Calculated properties

Sc2Ni2Ga3 in C2/m by r2SCAN => stiffness matrix element C44 99.6 GPa, stiffness matrix element C55 67.6 GPa, stiffness matrix element C66 50.3 GPa, stiffness matrix element C15 3.5 GPa, stiffness matrix element C25 -11.2 GPa, stiffness matrix element C35 29.9 GPa
C10H24BrN2NaO5 in C2 by r2SCAN+rVV10 => stiffness matrix element C11 26.8 GPa, stiffness matrix element C12 15.4 GPa, stiffness matrix element C13 15.3 GPa, stiffness matrix element C22 31.7 GPa, stiffness matrix element C23 13.8 GPa, stiffness matrix element C33 28.3 GPa
Nb6Mo5Ga in Immm by r2SCAN => stiffness matrix element C44 70.3 GPa, stiffness matrix element C55 93.2 GPa, stiffness matrix element C66 68.8 GPa
Ti4AgIn in Cmmm by r2SCAN => stiffness matrix element C44 72.9 GPa, stiffness matrix element C55 93.1 GPa, stiffness matrix element C66 73.4 GPa
ferroelectric SrBi2Ta2O9 by r2SCAN => stiffness matrix element C44 83.4 GPa, stiffness matrix element C55 60.2 GPa, stiffness matrix element C66 62.8 GPa
Sc5MgIn6 in Immm by r2SCAN => stiffness matrix element C44 52.1 GPa, stiffness matrix element C55 36.9 GPa, stiffness matrix element C66 50.9 GPa
Zr2AlGe in P2_1/m by r2SCAN => stiffness matrix element C44 129 GPa, stiffness matrix element C55 68.1 GPa, stiffness matrix element C66 66.9 GPa, stiffness matrix element C15 -24.9 GPa, stiffness matrix element C25 15.3 GPa, stiffness matrix element C35 -7.9 GPa
Cu2BeSiS4 in I-42m by r2SCAN => stiffness matrix element C11 133 GPa, stiffness matrix element C12 74.4 GPa, stiffness matrix element C13 73.9 GPa, stiffness matrix element C33 136 GPa, stiffness matrix element C44 59.9 GPa, stiffness matrix element C66 60.4 GPa